First-principles data

According to r2SCAN meta-GGA, an aluminum-on-zirconium substitution in zirconium boride (ZrB2) (P6/mmm) (remark: not checked against measurements; may not be converged with the cell's size) has a solution energy of Al relative to bulk Al and bulk Zr of 3.61 eV.